Computed values

Cd2SSe in P4/nmm / SevenNet-0 (machine-learned potential) (remark: doubtful: it includes the strain energy of another functional's geometry) / formation energy: -0.48 eV per atom
Ta2VC3 in C2/m, C2/m site ordering / PBEsol / formation energy: -0.59 eV per atom
SrCaHf2O6 in Cmmm / MACE-MPA-0+D3(BJ) (machine-learned potential) / formation energy: -3.61 eV per atom
HgInAl in F-43m / SevenNet-0 (machine-learned potential) / formation energy: 0.14 eV per atom
Cr4Tl13Si4 in Imm2 / PBE / formation energy: 0.28 eV per atom
NbFeP in Pnma / PBE / formation energy: -0.89 eV per atom
MoRu in P-3m1 / optB88-vdW (remark: doubtful: it includes the strain energy of another functional's geometry) / formation energy: 0.18 eV per atom
CuSn3 in P63/mmc / r²SCAN+D3(BJ) (remark: doubtful: it includes the strain energy of another functional's geometry) / formation energy: 0.28 eV per atom
Hg5S2Se2Te in Imm2 / LDA / formation energy: -0.20 eV per atom
MgCdSe2 in R-3m / PBEsol / formation energy: -0.85 eV per atom
K3TaO8 in I-42m / r2SCAN / formation energy: -1.60 eV per atom
In2Al2SbAs3 in R3m / PBE (remark: doubtful: it includes the strain energy of another functional's geometry) / formation energy: -0.26 eV per atom
TaNb3Sb4 in C2 / MACE-MPA-0 (machine-learned potential) / formation energy: -0.08 eV per atom
Hg6SSe5 in Cm / r2SCAN (remark: doubtful) / formation energy: -0.23 eV per atom
Gd6Tl23B in Fm-3m / PBE+U / formation energy: 0.00 eV per atom
HZO in P-4m2 / revTPSS (remark: doubtful: it includes the strain energy of another functional's geometry) / formation energy: -3.49 eV per atom
InGaSe2 in P-6m2 / MACE-MPA-0+D3(BJ) (machine-learned potential) / formation energy: -0.53 eV per atom
Al2PSb in P-4m2 / PBE+rVV10L (remark: doubtful: it includes the strain energy of another functional's geometry) / formation energy: -0.29 eV per atom
AgZn in P-6m2 / LDA / formation energy: -0.05 eV per atom [experimental value: AgZn (phase not stated): formation enthalpy = -14.2 kJ/mol (298 K)]
SiGe in I-4m2 / LDA (remark: doubtful: it includes the strain energy of another functional's geometry) / formation energy: 0.24 eV per atom
NbMo2N3 in P-3m1 / MACE-MPA-0 (machine-learned potential) / formation energy: -0.57 eV per atom
In2GaAlO6 in P-6m2 / PBE+D3(BJ) / formation energy: -2.07 eV per atom
La4InSnSi4 in P4/m / PBE / formation energy: -0.69 eV per atom
Ga2Al3As5 in R3m / LDA / formation energy: -0.41 eV per atom